Computed values

1. Ir(111), with a quarter layer of O in fcc hollows (2×2), Cl atom (bonded to Ge, and to Ir of the surface) of intact adsorbed GeCl4, coverage 0.98 per nm²: r2SCAN+rVV10 (remark: at best metastable, as a reacted form is lower) r(Cl-Ge) 2.46 Å, Cl–Ir bond length to the surface 2.40 Å, vertical distance above the highest heavy atom of the adsorbate-free surface 1.2 Å